{"formula": "Zn2SnSiAs4", "sg": "#121", "case": "+1.6% equibiaxial strain in (001)", "xc": "GGA-PBEsol", "lowest zone-center optical phonon frequency (negative if imaginary) [cm⁻¹]": 64.64}
{"formula": "S", "sg": "#67", "case": "at a pressure of 8 GPa", "xc": "r²SCAN+D3(BJ)", "lowest zone-center optical phonon frequency (negative if imaginary) [cm⁻¹]": 119.0}
{"formula": "Mn2GaSi", "sg": "P4/mmm", "case": "on the lattice of Mn2AlSi", "xc": "optPBE-vdW", "lowest zone-center optical phonon frequency (negative if imaginary) [cm⁻¹]": 173.2}
{"formula": "ZrW2AlC2", "sg": "#194", "xc": "GGA-PBEsol", "lowest zone-center optical phonon frequency (negative if imaginary) [cm⁻¹]": 52.85, "basal-plane resistivity due to electron-phonon scattering at 300 K [micro-ohm cm]": 55.42, "phonon-limited electrical resistivity ρc at 300 K [micro-ohm cm]": 106.7, "λ": 0.732, "electron mean free path at 300 K [nm]": 2.448}
{"formula": "NbReMo2Se8", "sg": "#25", "xc": "rVV10", "lowest zone-center optical phonon frequency (negative if imaginary) [cm⁻¹]": 24.56}
{"formula": "β-Zn2P2O7", "xc": "HSE", "lowest zone-center optical phonon frequency (negative if imaginary) [cm⁻¹]": 63.39}
{"formula": "Rb2Li2ZnCdSe4", "sg": "C222", "xc": "GGA-PBEsol", "lowest zone-center optical phonon frequency (negative if imaginary) [cm⁻¹]": 51.83, "average high-frequency dielectric constant": 5.302, "polarization-averaged long-wavelength refractive index": 2.303}
{"formula": "GaAl3N2P2", "sg": "#156", "xc": "HISS", "lowest zone-center optical phonon frequency (negative if imaginary) [cm⁻¹]": 87.76}